{"compound": "gaseous NbI", "method": "PBE0-D3(BJ)", "energy of the broken-symmetry triplet relative to the quintet [kJ/mol]": 67.5}